Computed values

Ti₃SnO (131) (space group Cmcm) by r²SCAN → γ_surf 1.44 J/m2
FeBe2 (space group Fd-3m) by r²SCAN → density 4.72 g/cc, E_hull (compound itself excluded from the hull) 6 meV atom⁻¹, cohesive energy of the solid 4.31 eV/atom, density of states at the Fermi level 0.32 per eV per atom; vs measured: FeBe2 (P63/mmc): density = 4.632 g/cm³ (X-ray density)
Sc5MoTcC7 (space group Amm2) by r²SCAN → largest atom-resolved magnetic moment 0.16 μB, magnetic polarization J 0.00 T, magnitude of the spin polarization at the Fermi level 0.00 %, min(E_non-FM) − E_FM -41 meV per magnetic atom
MgAs₂Br₂ (space group R3̄m) by HSE06+D3 → mean atomic volume 24.8 A^3/atom